{"formula": "ordered NbReS₂.₅Te₁.₅", "sg": "P3m1", "case": "-2% biaxial strain in the (0001) plane", "xc": "BEEF-vdW", "DOS near E_F (about ±0.4 eV) [states/eV per atom]": 0.725, "E_strained − E_unstrained [meV per atom]": 5.949, "mean biaxial stress (tension positive) [GPa]": -2.419}
{"formula": "ordered AlSnTe₀.₅Se₀.₅", "sg": "P2/m", "xc": "SG4", "remark": "doubtful: it includes the strain energy of another functional's geometry", "E_f [eV/atom]": -0.18}
{"formula": "chalcopyrite CuBSe2", "sg": "I-42d", "case": "-4.5% biaxial strain in the (001) plane", "xc": "DFT-HSE06", "calculated lowest direct band-gap energy E_dir [eV]": 2.837, "median optical transition energy [eV]": 6.346, "E_strained − E_unstrained [meV per atom]": 33.40, "mean biaxial stress (tension positive) [GPa]": -7.347}
{"formula": "InGe", "sg": "F-43m", "xc": "PET-OMat-S (machine-learned potential)", "remark": "without LO-TO splitting", "highest Γ-point phonon frequency [cm-1]": 136}
{"formula": "GaAl₅SbAs₅", "sg": "Pmm2", "case": "+1.5% shear strain between [100] and [010]", "xc": "DFT-PBEsol", "average electron effective mass [m₀]": 0.19}
{"formula": "Ga8P7Sb", "sg": "I-42m", "xc": "PET-OMat-S (machine-learned potential)", "remark": "without LO-TO splitting", "highest Γ-point phonon frequency [cm-1]": 358}
{"formula": "C₁₀H₁₄FeN₄O₁₂", "sg": "P-1", "case": "at 4 GPa", "xc": "rVV10", "softest optical mode frequency at q = 0 (negative if unstable) [cm-1]": 67.09}
{"formula": "H8P2ClF", "sg": "F-43m", "xc": "WC", "E_f [eV/atom]": -0.43}
{"formula": "C6H12Se2", "sg": "P-1", "xc": "r²SCAN+D3(BJ)", "remark": "doubtful", "directionally averaged hole effective mass (harmonic mean) [m₀]": 4.101}
{"formula": "ordered GeAs₀.₅P₀.₅", "sg": "Amm2", "xc": "DFT-r2SCAN", "DOS near E_F (about ±0.4 eV) [states/eV per atom]": 0.212}
{"formula": "MgPSe₃", "sg": "R-3", "xc": "TM", "remark": "doubtful: it includes the strain energy of another functional's geometry", "E_f [eV/atom]": -0.64}
{"formula": "ZrPd₈", "sg": "I4/mmm", "xc": "GFN1-xTB (tight binding)", "atomic volume [Å3/atom]": 16.6}
{"formula": "CrAl₂", "sg": "P6/mmm", "xc": "DFT-PBEsol", "atomic volume [Å3/atom]": 13.5}
{"formula": "α-ZrSi", "sg": "Pnma", "xc": "DFT-HSE06", "E_f [eV/atom]": -1.04, "experiment": "formation enthalpy = -35 kcal/mol, or -0.759 eV/atom (B27 orthorhombic)"}
{"formula": "Ba₃Bi₂O₇", "sg": "I4/mmm", "case": "+3% biaxial strain in the (001) plane", "xc": "DFT-HSE06", "calculated band gap [eV]": 0.00}
{"formula": "AsS₂", "sg": "C2/m", "case": "+1% uniaxial strain along [010]", "xc": "r²SCAN+D3(BJ)", "directionally averaged hole effective mass (harmonic mean) [m₀]": 0.414, "E_strained − E_unstrained [meV per atom]": 0.533, "uniaxial normal stress (compression negative) [GPa]": 0.797}
{"formula": "InSbF6", "sg": "C2/m", "xc": "DD-PBE0", "calculated band gap [eV]": 5.84}
{"formula": "Hf₂CrN", "sg": "P6₃/mmc", "xc": "PET-OMat-S (machine-learned potential)", "remark": "not the ground state", "G_H [GPa]": 72.43, "VRH-averaged elastic modulus E [GPa]": 183.7, "single-crystal elastic constant C11 [GPa]": 241.6, "single-crystal elastic constant C12 [GPa]": 93.49, "single-crystal elastic constant C13 [GPa]": 64.16, "single-crystal elastic constant C33 [GPa]": 261.4}
{"formula": "BaTiIrGa", "sg": "F-43m", "xc": "DFT-PBEsol", "E_f [eV/atom]": 0.12}
{"formula": "ordered Mg₀.₂₅Cd₀.₇₅Te", "sg": "I-42m", "case": "-1.5% biaxial strain in the (110) plane", "xc": "DFT-r2SCAN", "directionally averaged hole effective mass (harmonic mean) [m₀]": 0.304, "E_strained − E_unstrained [meV per atom]": 3.381, "mean biaxial stress (tension positive) [GPa]": -0.956}
{"formula": "Nb₂CrMn₃Ru₆", "sg": "C2/m", "xc": "DFT-PBEsol", "DOS near E_F (about ±0.4 eV) [states/eV per atom]": 0.849, "spin polarization ratio near the Fermi energy [%]": 51.97, "max. atomic spin moment m_s [Bohr magnetons]": 3.205}
{"formula": "Cd₂Sn₃S₃Se₂", "sg": "R-3m", "xc": "DFT-HSE06", "calculated lowest direct band-gap energy E_dir [eV]": 0.604}
{"formula": "Ba₂Zn₂PBiO", "sg": "Cm", "xc": "DFT-PBEsol", "E_f [eV/atom]": -1.07}
{"formula": "ordered LiIn₀.₅Al₀.₅STe₀.₅Se₀.₅", "sg": "P1", "xc": "PET-MAD-S 1.6 (machine-learned potential)", "G_H [GPa]": 18.41, "VRH-averaged elastic modulus E [GPa]": 47.33, "isotropic Poisson ratio (VRH)": 0.285, "v_L (polycrystal) [km/s]": 4.119, "isotropic aggregate V_S [km/s]": 2.257, "Debye temperature (elastic) [K]": 258.0}